DFT results

formula; symmetry; case; method; tensile surface stress τ averaged over in-plane directions [N/m]
SrTiO3(100) surface; P4mm; terminated by half a plane of TiO2 over SrO; r2SCAN; 2.0
Sr3GaP3(001) surface; Cmce; terminated by Sr over 2 Sr; r2SCAN+rVV10; 0.8
LaRu3Si2(0001) surface; P6/mmm; terminated by half a plane of LaSi2 over 3 Ru; r2SCAN; 1.4
ErMn4Al8(110) surface; I4/mmm; terminated by half a plane of Mn over 2 Al; r2SCAN; 1.0
TiCoPtZn(100) surface; F-43m; terminated by half a plane of CoPt over TiZn; r2SCAN; 2.4
C28H22CuN8O6(010) surface; P-1; terminated by half a plane of H over H; r2SCAN+rVV10; -0.2
CaLa2Se3(10-10) surface; P-3m1; terminated by half a plane of CaSe over LaSe; r2SCAN+rVV10; 0.5
SrNiGe(101) surface; Pnma; terminated by Sr over Ge; r2SCAN; 0.7
La2RhN3(001) surface; Immm; terminated by N over La; r2SCAN; 3.9
Ho2Ni2In(001) surface; Cmmm; terminated by half a plane of Ho over Ni2In; r2SCAN; 1.0
VGe2(0001) surface; P6222; terminated by VGe2 over VGe2; r2SCAN; 1.2
NdGeSi(011) surface; Imma; terminated by Nd over Si; r2SCAN; 0.8
DyZn12(110) surface; I4/mmm; terminated by half a plane of Zn over 2 Zn and 2 Zn; r2SCAN; 2.0
MgCuP(210) surface; Pnma; terminated by P over Mg; r2SCAN; 1.4
CaLa2C(10-11) surface; P-3m1; terminated by half a plane of Ca over La; r2SCAN; 0.6
NdNi2Si2; I4/mmm; (103) surface, ending in Ni over Si; r2SCAN; 0.4